Calculated properties

## Ti-doped monoclinic ZrO<sub>2</sub> (P21/c) with 6.25% of cation sites substituted, clamped to the polar phase's (111) plane at -2% biaxial strain, in its own lowest orientation, one quasi-random Zr30Ti2O64 cell
r2SCAN+rVV10 results
remark: the monoclinic phase is strongly distorted
mean Bader charge of Ti: 2.36 e
mean Bader charge of Zr: 2.69 e
mean Bader charge of O: -1.33 e

## tetragonal (P42/nmc) Hf0.5Zr0.5O2 with Ti on 18.8% of the cation sites, stress-free, one quasi-random Hf13Zr13Ti6O64 cell
r2SCAN+rVV10 results
remark: the tetragonal cell is distorted, and is tetragonal only on average
mean Bader charge of Ti: 2.35 e
mean Bader charge of Hf: 2.73 e
mean Bader charge of Zr: 2.69 e
mean Bader charge of O: -1.32 e

## titanium-doped HfO<sub>2</sub>, antipolar orthorhombic phase (Pbca), dopant concentration 18.8% of cation sites, stress-free, one quasi-random Hf26Ti6O64 cell
r2SCAN+rVV10 results
mean Bader charge of Ti: 2.36 e
mean Bader charge of Hf: 2.73 e
mean Bader charge of O: -1.33 e

## Ti-doped tetragonal Hf<sub>0.5</sub>Zr<sub>0.5</sub>O<sub>2</sub> (P42/nmc) with 6.25% of the cation sites substituted, stress-free, one quasi-random Hf15Zr15Ti2O64 cell
r2SCAN+rVV10 results
mean Bader charge of Ti: 2.33 e
mean Bader charge of Hf: 2.74 e
mean Bader charge of Zr: 2.70 e
mean Bader charge of O: -1.35 e